At the HSE06 level, MgHg₂Cd₂S₅ [Imm2] shows a lowest optical phonon at the zone centre (negative if imaginary) of 27.43 cm⁻¹. At the PET-OMat-S (machine-learned potential) level, LiNi₂P₂ [I4/mmm] shows a lowest optical phonon at the zone centre (negative if imaginary) of 150.8 cm⁻¹. According to PBEsol, D022 VPd₃ [I4/mmm] (+3% shear strain between [100] and [001]) has a lowest optical phonon at the zone centre (negative if imaginary) of 145.5 cm⁻¹. At the HSE06 level, RhIn2 [Cmc21] shows a lowest optical phonon at the zone centre (negative if imaginary) of 32.30 cm⁻¹. According to rVV10, TiMoS₄ [R3m] (-1.6% uniaxial strain along [1-100]) has a lowest optical phonon at the zone centre (negative if imaginary) of 29.59 cm⁻¹. According to r2SCAN, NaMgCuF₆ [P312] has a lowest optical phonon at the zone centre (negative if imaginary) of 134.4 cm⁻¹. According to PET-OMat-S (machine-learned potential), MgZr3Ti2 [P4/mmm] has a lowest optical phonon at the zone centre (negative if imaginary) of 55.41 cm⁻¹. At the MACE-MPA-0+D3(BJ) (machine-learned potential) level, K₂CuIrH₆ [P3̄m1] shows a lowest optical phonon at the zone centre (negative if imaginary) of -61.93 cm⁻¹. At the r2SCAN level, Na₃Ba₂CaP₂Bi [Amm2] shows a lowest optical phonon at the zone centre (negative if imaginary) of 59.34 cm⁻¹. At the BEEF-vdW level, HfRu₂B₂ [I4/mmm] shows a lowest optical phonon at the zone centre (negative if imaginary) of 118.3 cm⁻¹. At the rev-vdW-DF2 level, 3R-tantalum disulphide (+2% biaxial strain in the (0001) plane, other dimensions held) shows a lowest optical phonon at the zone centre (negative if imaginary) of 215.2 cm⁻¹. At the HSE06 level, WPt₃ [Pm3̄m] (on the lattice of WNi3) shows a lowest optical phonon at the zone centre (negative if imaginary) of 197.2 cm⁻¹.